{"formula": "LaCuSeTe", "sg": "R-3m", "xc": "HSE06", "E_form [eV/atom]": -1.35}
{"formula": "La3LuS4", "sg": "Cmmm", "xc": "MS-B86bl", "remark": "doubtful: it includes the strain energy of another functional's geometry", "E_form [eV/atom]": -2.04}
{"formula": "BeHg2ZnTe4", "sg": "R3m", "xc": "PBEsol", "E_form [eV/atom]": -0.20}
{"formula": "ZrNiCuZn", "sg": "F-43m", "xc": "HSE06", "remark": "doubtful: it includes the strain energy of another functional's geometry", "E_form [eV/atom]": -0.28}
{"formula": "Re2N", "sg": "P63/mmc", "xc": "r2SCAN+rVV10", "E_form [eV/atom]": -0.10, "observed": "Re2N (phase not stated): formation enthalpy = 1 kcal/mol (298 K)"}
{"formula": "Mo2NbSb", "sg": "P42/mmc", "xc": "SOGGA11", "E_form [eV/atom]": -0.11}
{"formula": "Zr2GeN", "sg": "P63/mmc", "xc": "r2SCAN", "E_form [eV/atom]": -1.28}
{"formula": "GaAlPBi", "sg": "P3m1", "xc": "r2SCAN", "E_form [eV/atom]": -0.21}